Calculated properties

1. amorphous indium gallium zinc oxide with an atomic ratio of In:Ga:Zn = 2:3:1, O atom (neighbours Ga at 1.95 Å (which has 5 O), Zn at 1.99 Å (4 O), In at 2.13 Å (6 O); 3.48 Å from the defect) at an O vacancy (charge 0; the missing O was bonded to 1 In and 2 Ga; nearest metals In at 1.4 Å, Ga at 2.0 Å, Ga at 2.5 Å, Zn at 3.5 Å and Ga at 3.5 Å), broadening of 1 eV, energy axis shifted so the ZnO peak matches experiment: r2SCAN with half a core hole (remark: not checked against measurements; a learned potential made the glass) σ_peak (O K-edge absorption, 1st of 2 peaks) 1.40 Mb, peak absorption cross section at the oxygen K edge (2nd peak out of 2) 0.67 Mb
2. amorphous Ga-Zn-O with Ga:Zn = 1:5, O atom (neighbours Zn at 1.88 Å (which has 3 O), Zn at 1.96 Å (4 O), Zn at 2.00 Å (4 O), Zn at 2.08 Å (4 O)), defect-free, melt-quenched sample 4, broadened by 1 eV, energy scale aligned to the experimental peak of ZnO: r2SCAN with half a core hole (remark: not checked against measurements; a learned potential made the glass) σ_peak (O K-edge absorption, 1st of 3 peaks) 0.90 Mb, peak absorption cross section at the oxygen K edge (2nd peak out of 3) 1.33 Mb, O K-edge XANES intensity at the top of peak 3 of 3 (as a cross section) 0.68 Mb
3. amorphous InGaZnO4 (cooled at 3 K/ps), mean spectrum of 8 random O atoms, defect-free, quenched sample 7, 1 eV broadening, energy scale calibrated to ZnO's measured peak: LAK with a full core hole on r2SCAN geometries (remark: not checked against measurements; a learned potential made the glass) absorption cross-section at the only O K-edge peak 0.99 Mb
4. amorphous In-Ga oxide (In:Ga = 1:1), O atom (neighbours Ga at 1.87 Å (which has 4 O), Ga at 1.92 Å (5 O), Ga at 2.01 Å (5 O)), defect-free, quenched sample 7, 1 eV broadening, energy scale calibrated to ZnO's measured peak: LAK with a full core hole on r2SCAN geometries (remark: not checked against measurements; a learned potential made the glass) σ_peak (O K-edge absorption, 1st of 3 peaks) 1.25 Mb, peak absorption cross section at the oxygen K edge (2nd peak out of 3) 0.77 Mb, O K-edge XANES intensity at the top of peak 3 of 3 (as a cross section) 0.53 Mb